Simulation summary

1. bare Ir(111), surface Ir atom (bonded to 9 Ir, and to N and Si of the adsorbate; level with the adsorbate-free surface's top heavy atom) beside reacted trisilylamine (split into H3NSi3 (on Ir) and 6 × H (on Ir)), coverage 0.98 per nm²: r²SCAN+rVV10 (remark: other products may be lower) length of the shortest iridium–iridium bond 2.64 angstrom, length of the longest iridium–iridium bond 2.80 angstrom, distance from surface Ir to the bonded N atom of the adsorbate 2.20 angstrom, distance from surface Ir to the bonded Si atom of the adsorbate 2.65 angstrom